First-principles data

Formula	Symmetry	Functional	Hill-averaged shear modulus G<sub>H</sub> [GPa]	Modulus of elasticity (Hill average) [GPa]	Elastic tensor component C<sub>11</sub> [GPa]	Elastic tensor component C<sub>12</sub> [GPa]	Elastic tensor component C<sub>13</sub> [GPa]	Elastic tensor component C<sub>33</sub> [GPa]	experiment
beta-Sn3N4	P63/m	DFT (PBEsol)	31.35	86.22	142.8	108.8	71.45	257.6	Sn3N4 (γ, spinel, Fd-3m): shear modulus = 64 GPa (nanoindentation)